DFT results

Cd2MgTe3 (Cc), Pb incorporated on the Cd sublattice (site 2 of 2), on 1 of 12 sublattice sites / r2SCAN meta-GGA / lattice constant a 8.039 Å / lattice constant b 13.90 Å / lattice constant c 8.053 Å / mean distance from the doped site to its 4 nearest neighbours 3.107 Å / change in volume per atom 1.804 %
B2CSe (I-42d) / LAK / median energy of the optical transitions 7.265 eV